DFT results

Formula; Case; Theory; Remark; min(a_pc, b_pc, c_pc) [Å]; Intermediate-length cell edge in the pseudocubic setting [Å]; max(a_pc, b_pc, c_pc) [Å]
ZrO2:Sr (Pca2₁, 3.12% cation-site substitution, 1.56% of O sites vacant for charge balance); clamped to the polar phase's (001) plane at +2% biaxial strain, in its own lowest orientation, one quasi-random Zr31SrO63 cell; LDA; not checked against measurements; 4.956; 5.122; 5.327
indium-doped HfO2, monoclinic P21/c polymorph, 6.25% cation-site substitution, 1.56% of O sites vacant as compensation; stress-free, one quasi-random Hf30In2O63 cell; LDA; not checked against measurements; 5.061; 5.140; 5.229
calcium-doped Hf0.5Zr0.5O2, monoclinic P21/c polymorph, 3.12% cation-site substitution, 1.56% of O sites vacant as compensation; clamped to the polar phase's (111) plane at +1% biaxial strain, in its own lowest orientation, one quasi-random Zr16Hf15CaO63 cell; PBEsol; not checked against measurements; 4.932; 5.089; 5.301
thulium-doped ZrO2, monoclinic P21/c polymorph, 18.8% cation-site substitution, 4.69% of O sites vacant as compensation; stress-free, one quasi-random Zr26Tm6O61 cell; LDA; "not checked against measurements; the monoclinic phase is strongly distorted"; 5.145; 5.147; 5.270
antipolar orthorhombic (Pbca) HfO2; clamped to the polar phase's (101) plane at -3% biaxial strain, in its own lowest orientation; r2SCAN+rVV10; not checked against measurements; 4.868; 5.030; 5.212
m-ZrO2 (P21/c) with 12.5 cat.% Ge clustered on adjacent cation sites; stress-free, Zr28Ge4O64 cell; r2SCAN+rVV10; "not checked against measurements; the monoclinic phase is strongly distorted"; 5.072; 5.108; 5.367
monoclinic P21/c HfO2 with 6.25% Sc substitution on the cation sublattice and, on the O sublattice, 1.56% charge-compensating plus 3.12% uncompensated vacancies; stress-free, one quasi-random Hf30Sc2O61 cell; LDA; not checked against measurements; 5.048; 5.130; 5.200
Gd-doped, O-deficient tetragonal ZrO2 (P42/nmc) with Gd on 6.25% of cation sites and compensating vacancies on 1.56% of O sites; clamped to the polar phase's (111) plane at 0% biaxial strain, in its own lowest orientation, one quasi-random Zr30Gd2O63 cell; r²SCAN; not checked against measurements; 5.111; 5.123; 5.228
Si-doped m-ZrO2 (P21/c), 6.25 cat% Si; clamped to the polar phase's (001) plane at -2% biaxial strain, in its own lowest orientation, one quasi-random Zr30Si2O64 cell; r2SCAN+rVV10; "not checked against measurements; the monoclinic phase is strongly distorted"; 4.948; 5.200; 5.438
Mg-doped, O-deficient tetragonal HfO2 (P42/nmc) with Mg on 6.25% of cation sites and compensating vacancies on 3.12% of O sites; clamped to the polar phase's (001) plane at +2% biaxial strain, in its own lowest orientation, one quasi-random Hf30Mg2O62 cell; LDA; "not checked against measurements; the tetragonal cell is distorted, and is tetragonal only on average"; 4.959; 5.082; 5.259
ZrO2 + 9.38 at.% Co (cation basis), orthorhombic Pbca, antipolar, with 4.69% of O sites empty to balance the dopant charge; stress-free, one quasi-random Zr29Co3O61 cell; r²SCAN; not checked against measurements; 5.060; 5.115; 5.214
P42/nmc-phase ZrO2 with 6.25% Al and 6.25% Gd cation substitution, compensated by vacancies on 3.12% of the O sites; stress-free, one quasi-random Zr28Al2Gd2O62 cell; r2SCAN+rVV10; not checked against measurements; 5.080; 5.123; 5.134
lithium-doped ZrO2, monoclinic P21/c polymorph, 6.25% cation-site substitution, 4.69% of O sites vacant as compensation; stress-free, one quasi-random Zr30Li2O61 cell; HSE06; not checked against measurements; 5.153; 5.169; 5.317
Hf0.5Zr0.5O2 + 9.38 at.% Be (cation basis), orthorhombic Pbca, antipolar, with 4.69% of O sites empty to balance the dopant charge; stress-free, one quasi-random Zr15Hf14Be3O61 cell; PBEsol; not checked against measurements; 5.039; 5.063; 5.194
tetragonal P42/nmc phase of HfO2 with 6.25% of its cations replaced by Sr, one adjacent cation plane after another along the c axis of the polar phase, and 3.12% of its O atoms removed for charge neutrality; stress-free, Hf30Sr2O62 cell; PBEsol; "not checked against measurements; the tetragonal cell is distorted, and is tetragonal only on average"; 5.094; 5.106; 5.142
antipolar orthorhombic (Pbca) Hf0.5Zr0.5O2 with Y on 6.25% of the cation sites and compensating vacancies on 1.56% of the O sites; clamped to the polar phase's (001) plane at -2% biaxial strain, in its own lowest orientation, one quasi-random Hf15Zr15Y2O63 cell; LDA; not checked against measurements; 4.912; 5.103; 5.215